Computed values

## Zn3CdGa2N2O4 [No. 1]
SevenNet-l3i5 (machine-learned potential) results
mean atomic volume: 13 Å³/atom

## Hf2Pt3S7Se3 [No. 8], two-dimensional crystal, number of layers: 2
HSEsol+SOC results
remark: doubtful
VBM depth below vacuum: 5.9 eV

## Mg2CdZnS4 [No. 121], Bi-on-Cd substitution, 1 out of 4
HSE06 results
remark: doubtful
computed largest energy gap near the Fermi level: 1.348 eV
total magnetic moment per cell: 0.500 μB
maximum site-projected spin moment: 0.145 μB

## Zr3N2 [No. 160]
HSE06 results
remark: doubtful: it includes the strain energy of another functional's geometry
ΔHf: -1.4 eV atom⁻¹

## Ag14InSn [No. 123], neutral Ar at an interstitial site, 32-atom cell, μi = μi(pure element)
SevenNet-0 (machine-learned potential) results
remark: doubtful
formation enthalpy: 2.5 eV

## LiBaBi [P4/nmm]
r²SCAN results
remark: doubtful
electron effective mass m*: 0.58 m₀

## Hf2ZrRu3Ge2Si [No. 38]
r2SCAN+SOC results
remark: doubtful: the cell and its end members may not have kept one structure
enthalpy of mixing ΔH_mix from the P-62m end members Hf3Ru3Ge2Si and Zr3Ru3Ge2Si: 0.325 meV atom⁻¹

## Si6C [I-4m2]
LDA results
density of states N(E) averaged over approximately EF ± 0.4 eV: 0.057 states/eV per atom

## CuAsSe [No. 62], neutral missing Se atom, 24 atoms per supercell
r²SCAN results
density of states N(E) averaged over approximately EF ± 0.4 eV: 0.144 states/eV per atom

## Cu4Ag2PdIn3Sn2 [No. 6]
PET-OMAD-S (machine-learned potential) results
highest Γ-point phonon frequency of the simulation cell: 223.1 cm⁻¹

## ordered CdTe0.5Se0.5 [No. 115]
HSE06@PBE results
computed band-gap energy: 1.2 eV

## Sb6SSe3Te5 [No. 8]
SevenNet-0+D3(BJ) (machine-learned potential) results
Voigt–Reuss–Hill shear modulus: 11.88 GPa
modulus of elasticity (Hill average): 32.48 GPa
VRH Poisson's ratio: 0.367

## WRh7 [No. 225], neutral W-on-Rh antisite (next to 12 Rh), 32 atoms per supercell
HSEsol results
density of states N(E) averaged over approximately EF ± 0.4 eV: 0.575 states/eV per atom

## YAuSi [No. 186], La-on-Y substitution, 1 out of 8
GGA-PBEsol results
substitution energy E_sub: 0.2 eV

## HfRhSn [No. 190], neutral missing Rh atom (10-fold site), 36-atom cell, μi = μi(pure element)
AM05 results
remark: doubtful: it includes the strain energy of another functional's geometry
formation enthalpy: 2.9 eV

## Mg5MnS6 [No. 12], Bi-on-Mn substitution, 1 out of 4
vdW-DF-cx results
maximum site-projected spin moment: 4.292 μB

## AlSiO3, (10-10) film, about 8 Å thick (on the ordered crystal's own axes)
mBEEF results
VBM depth below vacuum: 6.4 eV

## Ti2Nb4Mo8AlAg [No. 12]
r²SCAN results
mean nearest-neighbour (NN) distance of aluminum for a coordination number of 8: 2.766 Å
mean nearest-neighbour (NN) distance of silver for a coordination number of 8: 2.794 Å

## HfZrSi4C6 [No. 8]
HSEsol results
computed band-gap energy: 1.1 eV

## Ca5ZnO6 [No. 12], Bi-on-Ca substitution (site 3 of 3), 1 out of 20
WC results
remark: doubtful: it includes the strain energy of another functional's geometry
substitution energy E_sub: 6.8 eV

## Sr2La4Sn3O2(101) [No. 139], 4.8 Å thick
r2SCAN-L results
VBM depth below vacuum: 2.2 eV

## TiSiO4 [F-43m], neutral H interstitial, 24-atom cell
BEEF-vdW results
total magnetic moment per cell: 1 μB
maximum site-projected spin moment: 0.389 μB

## MgZn2Se2Te(010) [No. 8], 6.2 Å thick
HSE06 results
CBM depth below vacuum: 3.1 eV

## Nb4W5(100) [No. 139], 14.4 Å thick
HSE06 results
density of states N(E) averaged over approximately EF ± 0.2 eV: 0.577 states/eV per atom